First-principles data

| formula | case | theory | remark | isotropic ¹³C hyperfine coupling a [MHz] | axial ¹³C hyperfine coupling b (A∥ = a + 2b) [MHz] | net spin on the atom (in its Voronoi cell) [electrons] |
|---|---|---|---|---|---|---|
| 4H-CSi | (V_C–V_Si) defect complex, 4H polytype, charge +1, spin 3/2, on the hexagonal site of C and the hexagonal site of Si, about C3v symmetry, nucleus: C with 4 Si at 1.88 to 1.89 Å, 2.91 Å from the atom with the most spin, mean of 6 alike | PBEsol on HSE06 geometries | a state with opposed spins is lower; not HSE06's ground state; not a gapped ground state in this method | 5.80 | 1.79 | 0.051 |